DFT results

1. CdAgRe2Ti3 [Cmmm, No. 65]: revTPSS heat of formation -0.27 eV per atom
2. Si4CS6 [F-43m, No. 216]: r2SCAN+rVV10 heat of formation -0.52 eV per atom
3. AlPtLu [Pnma, No. 62]: DFT-r2SCAN heat of formation -1.25 eV per atom
4. Cr3Al4MnO12 [P-1, No. 2]: r2SCAN+U heat of formation -2.81 eV per atom
5. MoTaHfO6 [P4_2nm, No. 102]: r2SCAN+U+rVV10 heat of formation -3.09 eV per atom
6. Sb4TeSe5 [Pmn2_1, No. 31]: r2SCAN+rVV10 heat of formation -0.25 eV per atom
7. TcB3O8 [P2_12_12_1, No. 19]: r2SCANh heat of formation -2.06 eV per atom
8. AlGe14Si [R3m, No. 160]: DFT-r2SCAN heat of formation 0.03 eV per atom
9. TlLu15Bi16O48 [R3]: r2SCANh heat of formation -2.42 eV per atom
10. Rb4AsBr3 [P2_1, No. 4]: r2SCAN+rVV10 heat of formation -1.60 eV per atom
11. Zr4ScLa2S10 [Cm, No. 8]: DFT-r2SCAN heat of formation -2.08 eV per atom
12. Nb22Se5S6 [C2/m, No. 12]: DFT-r2SCAN heat of formation -0.68 eV per atom
13. Os3WZrY [P6_3mc, No. 186]: DFT-r2SCAN heat of formation -0.32 eV per atom
14. Ce4Tc7Ge6 [Im-3m]: DFT-r2SCAN heat of formation -0.47 eV per atom
15. Al35Si2P35 [P3m1, No. 156]: DFT-r2SCAN heat of formation -0.70 eV per atom
16. Y2Ta3Ge4 [P21/c]: DFT-r2SCAN heat of formation -0.71 eV per atom